Calculated properties

Formula  Space group  System  Functional  Result
Ba2AlBiO6  Fm-3m  -  HSE  theoretical direct band gap 1.455 eV
PbGe2  I41/amd  -  r²SCAN  theoretical bandgap 0.0 eV
CoAl7  P2/m  on the lattice of AgAl7  GGA-PBEsol  density of states within about 0.2 eV of the Fermi energy 0.515 states/eV per atom
ZnSiSbAs  I2_12_12_1  -  PET-MAD-S 1.6 (machine-learned potential)  Hill shear modulus 36.69 GPa; Hill Young's modulus E_H 91.34 GPa; highest phonon frequency at q = 0 for the cell used in the calculation 359.5 cm-1; alloy formation enthalpy from the I-42d parent compounds ZnSiAs2 and ZnSiSb2 36.52 meV atom⁻¹; Voigt-Reuss-Hill Poisson ratio ν_VRH 0.245; v_L (polycrystal) 4.694 km/s